First-principles data

According to HSE06 hybrid DFT, a (111)-oriented cubic Mn₃Rh surface (space group #221) (4.1 Å thick film) (remark: doubtful: it includes the strain energy of another functional's geometry) has a surface energy σ of 2.5 J m-2.
According to PET-OMat-S (machine-learned potential), a (100)-oriented tetragonal ZrNiGe surface (space group #129) (13.3 Å thick film) has a surface energy σ of 1.9 J m-2.
According to r2SCAN meta-GGA, the (100) surface of Rh2O3 (space group Pbcn) (7.2 Å film) has a surface energy σ of 1.6 J m-2.
At the vdW-DF-cx level, a (101̄1)-oriented rhombohedral Pd₂AuSn₄ surface (space group #166) (3.7 Å thick film) (remark: doubtful: it includes the strain energy of another functional's geometry) shows a surface energy σ of 0.9 J m-2.
According to PET-OMat-S (machine-learned potential), a (100)-oriented tetragonal CaCoPdGe₂ surface (space group #119) (6.1 Å thick film) has a surface energy σ of 1.1 J m-2.
At the MEAM (force field) level, a (001)-oriented tetragonal CrNi₂ surface (space group #139) (21.3 Å thick film) shows a surface energy σ of 1.8 J m-2.
At the MACE-MPA-0 (machine-learned potential) level, a (100)-oriented orthorhombic strontium zinc oxide surface (space group #33) (9.4 Å thick film) shows a surface energy σ of 0.6 J m-2.
According to HSE12s, the (110) surface of Ag2GeS2Se (space group Cmc21) (12.0 Å film) (remark: doubtful: it includes the strain energy of another functional's geometry) has a surface energy σ of 0.3 J m-2.
According to DFT (PBEsol), a (0001)-oriented D024 ZrPd₃ surface (space group #194) (6.9 Å thick film) has a surface energy σ of 1.9 J m-2.
According to PET-OMat-S (machine-learned potential), a (010)-oriented monoclinic Ca₂GaAl₂ surface (space group #12) (6.7 Å thick film) has a surface energy σ of 0.8 J m-2.
At the PET-OMat-S (machine-learned potential) level, a (101̄0)-oriented rhombohedral Ru₅Ni surface (space group #155) (4.0 Å thick film) shows a surface energy σ of 2.9 J m-2.
According to Stillinger-Weber (force field), a (010)-oriented monoclinic CdHg₂S₃ surface (space group #9) (6.2 Å thick film) has a surface energy σ of 0.8 J m-2.